DFT results

Task: estimate the r²SCAN molecular dynamics result for the recoil ejection of O from the surface of initially clean asymmetric-dimer Ge(100)-p(2×2) with O added to a coverage of 0.8 × 10¹⁴ atoms/cm² (T = 0 K, cell area A = 1.28 nm², E_recoil = 7.036 eV, outward and ⊥ surface, outermost O bound to 2 substrate Ge atoms, single trajectory).
Answer: peak pull-back force F_max(O) 4.36 eV/Å, height gained by the oxygen atom at the force maximum 1.15 Å, outgoing angle θ_out measured from the normal as the O gets clear of the surface 25 deg, lateral kinetic energy of the O atom as it clears the surface 0.11 eV, substrate kinetic energy as the oxygen atom escapes from the surface 0.70 eV and maximum displacement magnitude among slab atoms when the O recoil has just cleared the surface 0.65 Å